First-principles data

formula, space group, system, theory, result
orthorhombic Ti2TaSi6, "C222, orthorhombic", -, SCAN+rVV10, density of states N(E) averaged over approximately E_F ± 0.2 eV 0.280 states/eV per atom
SrPtAl, P-62m, on the lattice of CaPtAl, rSCAN, density of states N(E) averaged over approximately E_F ± 0.2 eV 0.454 states/eV per atom
2H-VS2, -, -, SCAN, density of states N(E) averaged over approximately E_F ± 0.2 eV 0.147 states/eV per atom; spin polarization around the Fermi energy -59.86 %; maximum atom-resolved spin moment 1.019 μ_B
tetragonal Sn4CGe3, "P-4m2, tetragonal", -, MS2, density of states N(E) averaged over approximately E_F ± 0.2 eV 0.127 states/eV per atom